DFT results

r2SCAN with semicore states run on glassy InGaZnO4, O atom (bonded to 3 In and 1 Zn at 2.02 to 2.30 Å), quenched structure 3, no defects (remark: such values missed their lab check; a learned potential made the glass) finished: quadrupole coupling C_Q of ¹⁷O = 2.25 MHz
scalar-relativistic Hartree-Fock run on isolated neutral Y–Tc atom pair, zero of energy at infinitely separated atoms, lowest electronic state obtained (remark: not checked against measurements) finished: interaction energy (0.3 Å apart) = 10163.6 eV, interaction energy (0.35 Å apart) = 6866.1 eV, interaction energy (0.4 Å apart) = 4895.6 eV, interaction energy (0.45 Å apart) = 3449.1 eV, interaction energy (0.5 Å apart) = 2470.0 eV, interaction energy (0.6 Å apart) = 1378.0 eV